{"formula": "H2O6TeZr", "sg": "R-3", "case": "P = 8 GPa", "xc": "HSE06@PBE", "calculated bandgap [eV]": 4.85}